With PBE bands corrected to HSE06 with PBE electron-phonon scattering, in an energy-diffusion equation, we obtain for a 20 um, 1.4E16/cm3 doped 3C-AlGaN2 drift region a field at which electrons ionise 10⁴ times per cm of 3.75 MV/cm.